First-principles data

## MgCa₂S₃ (Immm)
rev-vdW-DF2 results
hole mass (harmonic mean over directions): 0.509 m_e

## MgCa₂H₆ (P-3m1)
DFT (r2SCAN) results
hole mass (harmonic mean over directions): 0.420 m_e

## CdGePSb (I2₁2₁2₁)
r²SCAN+rVV10 results
remark: doubtful: the gap is so narrow that the bands may be inverted
hole mass (harmonic mean over directions): 0.067 m_e

## AuNa₂H₅ (I4mm)
MGGAC results
hole mass (harmonic mean over directions): 0.724 m_e

## Cs2ZrCl4Br2 (C2/m)
hybrid DFT (HSE06) results
remark: doubtful
hole mass (harmonic mean over directions): 3.190 m_e

## SrAsH (P2₁/m)
DFT (r2SCAN) results
hole mass (harmonic mean over directions): 0.294 m_e

## Zn₂HgCdS₄ (I-4)
DFT (PBEsol) results
hole mass (harmonic mean over directions): 0.298 m_e
shear modulus (Hill average): 24.45 GPa
Young's modulus (Hill average): 65.64 GPa
elastic constant C11: 89.83 GPa
elastic constant C12: 60.52 GPa

## In₂Se₅ (I4/m)
DFT (r2SCAN) results
hole mass (harmonic mean over directions): 0.702 m_e

## GaInSeS (Pm)
HISS results
hole mass (harmonic mean over directions): 0.773 m_e
shear modulus (Hill average): 7.80 GPa
Young's modulus (Hill average): 19.66 GPa
highest zone-centre vibration of the computed cell: 418.8 cm⁻¹
energy of mixing from InGaS2 and InGaSe2 in the P21/m structure: 6.279 meV/atom
Poisson's ratio (Hill average): 0.261

## potassium hexafluoroiodate(V) (R-3)
r²SCAN+D3(BJ)-ATM results
hole mass (harmonic mean over directions): 4.062 m_e

## Se₄I₄BrCl₃ (P1)
r²SCAN+D3(BJ) results
hole mass (harmonic mean over directions): 0.842 m_e
highest zone-centre vibration of the computed cell: 364.2 cm⁻¹
energy of mixing from SeICl and SeIBr in the P1 structure: 0.317 meV/atom

## Pb₂Cd₄Se₃STe₂ (C2)
DFT (PBEsol) results
hole mass (harmonic mean over directions): 0.747 m_e

## RbBaBO3 (C2/m)
r²SCAN+D3(BJ) results
remark: doubtful
hole mass (harmonic mean over directions): 3.836 m_e

## titanium orthosilicate (I-4)
DFT (LDA) results
remark: doubtful
hole mass (harmonic mean over directions): 1.605 m_e

## SrKSb (P4/nmm)
DFT (PBEsol) results
remark: doubtful
hole mass (harmonic mean over directions): 1.301 m_e

## NaKI₂Cl₄ (P-1)
DFT (r2SCAN) results
remark: doubtful
hole mass (harmonic mean over directions): 1.918 m_e

## cesium hexafluoroiodate(V) (R-3m)
DFT (r2SCAN) results
remark: doubtful
hole mass (harmonic mean over directions): 3.358 m_e

## NbLaPb₂O₆ (I4/m)
DFT (PBEsol) results
hole mass (harmonic mean over directions): 0.646 m_e

## Zn5Se3STe (Cm)
DFT (PBEsol) results
hole mass (harmonic mean over directions): 0.416 m_e
shear modulus (Hill average): 28.72 GPa
Young's modulus (Hill average): 74.88 GPa
highest zone-centre vibration of the computed cell: 307.5 cm⁻¹
energy of mixing from Zn5Se4Te and Zn5S4Te in the Imm2 structure: 2.963 meV/atom
Poisson's ratio (Hill average): 0.304

## Sr3Hf2PbO9 (P-3m1)
DFT (PBEsol) results
remark: doubtful
hole mass (harmonic mean over directions): 1.219 m_e

## GaAgGeSe₄ (I-4)
WC results
hole mass (harmonic mean over directions): 0.235 m_e

## ordered Cs₀.₄Na₀.₆H (C2/m)
hybrid DFT (HSE06) results
remark: doubtful
hole mass (harmonic mean over directions): 1.586 m_e

## GaSc₅N₆ (Pmmm)
DFT (r2SCAN) results
hole mass (harmonic mean over directions): 0.386 m_e
shear modulus (Hill average): 149.6 GPa
Young's modulus (Hill average): 363.8 GPa
Poisson's ratio (Hill average): 0.216
longitudinal speed of sound in a polycrystal: 9.382 km/s

## PbIn₂Cl₂Br₂ (C2/m)
SCAN+rVV10 results
hole mass (harmonic mean over directions): 0.788 m_e

## AgLi₃I₄ (I-42m)
DFT (r2SCAN) results
hole mass (harmonic mean over directions): 0.916 m_e

## Hg₃TeS₂ (C2)
optB88-vdW results
hole mass (harmonic mean over directions): 1.146 m_e

## Sr₂BaS₃ (Immm)
DFT (r2SCAN) results
hole mass (harmonic mean over directions): 0.824 m_e

## Al₂GeS (I-42d)
TASK results
hole mass (harmonic mean over directions): 0.563 m_e

## Rb₄Cs₂OTe₂ (C2/m)
DFT (r2SCAN) results
remark: doubtful
hole mass (harmonic mean over directions): 4.700 m_e

## AgBa₂LiP₂ (P-6m2)
DFT (LDA) results
hole mass (harmonic mean over directions): 0.147 m_e

## PbTiSr₂O₆ (C2/m)
HISS results
remark: doubtful
hole mass (harmonic mean over directions): 0.657 m_e

## ZnLiSbO₄ (I-4)
DFT (r2SCAN) results
remark: doubtful
hole mass (harmonic mean over directions): 4.778 m_e